Calculations on HfMoSe3Te (P3m1) with optB88-vdW yield a density of states N(E) averaged over approximately EF ± 0.2 eV of 0.330 states/eV per atom.
With AM05, we obtain for monoclinic TaSi3C4 (Cm, no. 8) (under biaxial strain of +0.5% in the (100) plane) a density of states N(E) averaged over approximately EF ± 0.2 eV of 0.211 states/eV per atom.
With r2SCAN, we obtain for C54 TiSi2 (Fddd, no. 70) (under biaxial strain of +2% in the (001) plane) a density of states N(E) averaged over approximately EF ± 0.2 eV of 0.344 states/eV per atom.
With PBE, we obtain for monoclinic HfIr2NiSi4 (Pm, no. 6) (under biaxial strain of -0.8% in the (010) plane) a density of states N(E) averaged over approximately EF ± 0.2 eV of 0.506 states/eV per atom, a total energy per atom referenced to zero strain of 1.240 meV per atom and a direction-averaged in-plane stress σip (positive for tension) of -1.661 GPa.
Calculations on CoNiAl2 (P4mm) with PBEsol yield a density of states N(E) averaged over approximately EF ± 0.2 eV of 0.695 states/eV per atom, a Fermi velocity averaged over the Fermi surface of 3.262 10⁵ m/s, a spin polarisation near the Fermi level of -7.07 % and a highest spin moment of any atom of 0.656 Bohr magnetons.
Calculations on cubic RuW7 (Im-3m, no. 229) (under uniaxial strain of +1.6% in the [111] direction) with PBE yield a density of states N(E) averaged over approximately EF ± 0.2 eV of 0.722 states/eV per atom, a total energy per atom referenced to zero strain of 4.450 meV per atom and a uniaxial stress (tension positive) of 5.484 GPa.
Calculations on orthorhombic ordered Hf1.5Zr0.5N (Amm2, no. 38) (under uniaxial strain of +2.4% in the [001] direction) with PBEsol yield a density of states N(E) averaged over approximately EF ± 0.2 eV of 0.440 states/eV per atom, a total energy per atom referenced to zero strain of 8.332 meV per atom and a uniaxial stress (tension positive) of 7.274 GPa.
With LDA, we obtain for L12 LaSn3 (under uniaxial strain of +2.25% in the [001] direction, other dimensions fixed) (remark: doubtful) a density of states N(E) averaged over approximately EF ± 0.2 eV of 0.620 states/eV per atom and a Fermi velocity averaged over the Fermi surface of 5.863 10⁵ m/s.
With PBEsol, we obtain for tetragonal In2Fe2CSe (P4mm, no. 99) (under biaxial strain of +0.8% in the (001) plane) a density of states N(E) averaged over approximately EF ± 0.2 eV of 0.533 states/eV per atom, a total energy per atom referenced to zero strain of 1.414 meV per atom and a direction-averaged in-plane stress σip (positive for tension) of 1.682 GPa.
Calculations on orthorhombic Hf2VMoSi4 (Pmmm, no. 47) with r2SCAN yield a density of states N(E) averaged over approximately EF ± 0.2 eV of 0.722 states/eV per atom.
With AM05, we obtain for rhombohedral ZnGeAs2 (R3m, no. 160) a density of states N(E) averaged over approximately EF ± 0.2 eV of 0.160 states/eV per atom and a Fermi velocity averaged over the Fermi surface of 4.708 10⁵ m/s.
Calculations on In6GeS (P-6m2) with PBE yield a density of states N(E) averaged over approximately EF ± 0.2 eV of 0.439 states/eV per atom.